Calculated properties

compound & symmetry & case & functional & calculated E_gap [eV] \\
\hline
TiPtSi & F-43m & (001)-plane biaxial strain: -2.4%, cell clamped out of plane & GW (G0W0 from PBEsol) & 1.26 \\